rhombohedral ordered Ge0.5Si0.5C (#160) was studied in PET-OMat-S (machine-learned potential), where its atomic volume equals 12 Å^3/atom.
Within PBEsol, tetragonal Pt4Au (#87) is found to have an atomic volume of 15 Å^3/atom.